4H-silicon carbide (#186), Ir_i, 4H polytype, charge +2, spin 1/2, about Cs symmetry, nucleus: Si with 4 C at 1.87 to 1.88 Å, 3.76 Å from the atom with the most spin | DD-PBE0 on HSE06 geometries (remark: this charge is never the stable one; sensitive to the k-mesh; the isotropic part lacks core polarization) | isotropic hyperfine interaction with the ²⁹Si nucleus -23.9 MHz | anisotropic ²⁹Si hyperfine constant b (A∥ = a + 2b) -2.27 MHz